Calculated properties

compound; symmetry; functional; energy relative to the Cm order with 58% unlike pairs [meV/atom]
HgZnSe2; Pm; PET-OMAD-S (machine-learned potential); 3.413